We ran N12 on Ga4NP2As in No. 8 and found that its ΔEf is -0.28 eV atom⁻¹.
We ran PET-MAD-S 1.6 (machine-learned potential) on In2B5N6P in No. 160 and found that its ΔEf is -0.15 eV atom⁻¹.
We ran DFT-r2SCAN on AgAl2BaSi in No. 107 and found that its DOS near EF (about ±0.2 eV) is 0.270 states/eV per atom, its ħω_p (directional average) is 3.693 eV, its intraband plasma energy for polarisation parallel to the basal plane is 4.421 eV, its c-axis Drude plasma frequency is 1.354 eV, its directionally averaged resistivity–mean free path product is 26.90 10⁻¹⁶ Ω m² and its ρ0λ within the basal plane is 18.83 10⁻¹⁶ Ω m².
When InCdNO in No. 26 is calculated with DFT-PBEsol, the ΔEf is -0.49 eV atom⁻¹.
We ran DFT-r2SCAN on LuLiC2O6 in No. 148 (+0.8% uniaxial deformation along [0001]) and found that its avg. transverse strain εT is -0.121 %.
When AuLiAg6Pt4 in No. 139 is calculated with AM05 (remark: doubtful), the DOS near EF (about ±0.4 eV) is 0.479 states/eV per atom.
We ran r2SCAN+D3(BJ) on TiCu2Cl6 in No. 146 (in the Cu2SnCl6 lattice) and found that its theoretical band gap Eg is 0.99 eV.
We ran PET-OMat-S (machine-learned potential) on InNb4GeN2 in No. 187 and found that its ΔEf is -0.63 eV atom⁻¹.
We ran DFT (LDA) on PbMn3 in No. 99 and found that its volume per atom is 13.9 Å^3/atom.
When ZnPb3S2Se2 in No. 160 (in the Pb3CdS2Se2 lattice) is calculated with DFT-r2SCAN, the theoretical smallest valence-to-conduction band gap at the same k-point is 0.996 eV.
When VCu3Se3Te in No. 160 is calculated with PET-OMAD-S+D3(BJ) (machine-learned potential), the bulk modulus K is 45 GPa.
When Sr2SF2 in No. 164 is calculated with DFT-PBEsol, the bulk modulus K is 62 GPa.